When the (111) face of MnPd7 (Fm-3m) is calculated with RPBE, the RPBE molecular adsorption energy of O2 is -0.77 eV.